At the r²SCAN level, Hf4 N4 O1 S1 [Cmmm, #65] shows a mean S–neighbor distance (2 nearest neighbors) of 2.295 Å.
At the r²SCAN level, BaGa2O4 [Ama2] shows an electron band mass of 0.38 m_e.
According to r2SCAN+D3(BJ)-ATM, ordered Mg₀.₂Zn₀.₈O [I4̄, #82] (remark: without LO-TO splitting) has a highest optical phonon frequency at Γ of 559 1/cm.
At the GGA-PBEsol level, HgZn3S3Se [P3m1] shows a formation energy of -0.61 eV per atom.
According to optB88-vdW, Pd1 Pt1 Sr4 [C2/m, #12] has a calculated bandgap of 0.00 eV.
According to r2SCAN+D3(BJ), ordered In₀.₄Ga₀.₂Al₀.₄P [I4̄m2, #119] (remark: doubtful) has an electron band mass of 0.33 m_e.
At the GGA-PBEsol level, ordered Zn₀.₅Hg₀.₅S [P3m1, #156] shows a lowest optical phonon frequency at Γ (imaginary shown as negative) of 21.36 1/cm.
At the HSE06 level, ordered SnS₀.₄Se₀.₄Te₀.₂ [R3m, #160] shows a calculated bandgap of 0.33 eV.